Compound; Symmetry; Theory; net spin moment [μB per atom]
Al2Pd5Hf; I4/mmm, #139; r2SCAN; 0.0
NiScH6; R-3m, #166; r2SCAN; 0.0
IrScTe3; Pca21, #29; r2SCAN; 0.0
FeZnO2; Fdd2, #43; r²SCAN+U; 0.0
TaCdCaN3; Cc, #9; r²SCANh; 0.0
IrTc6Si; P-6m2, #187; r2SCAN; 0.0
GaRb7P8O24; P1, #1; r²SCAN+rVV10; 0.0
Be2LaN2; P4/mbm, #127; r²SCAN+rVV10; 0.0
hexagonal Laves phase Ir3Mg2Si; -; r2SCAN; 0.0
CaZnSb2; I4/mmm; r2SCAN; 0.0
Zn(OH)2·H2O; R3, #146; r2SCAN; 0.0
CuGaSi2As4; Pc; HSE06; 0.0